compound & space group & case & method & effective mass of electrons [m_e] \\
\hline
Cd$_4$CCl$_4$ & I4/mmm & - & WC & 0.12 \\
GeSiO4 & F-43m & - & SCAN & 0.49 \\
ordered In$_{0.25}$Ga$_{0.25}$Al$_{0.5}$N & P3m1 & uniaxially strained by -1% along [1$\bar{1}$00] & GGA-PBEsol & 0.20 \\
Li$_2$MnV$_3$O$_8$ & R3m & uniaxially strained by -0.5% along [0001] & revTPSS & 1.85 \\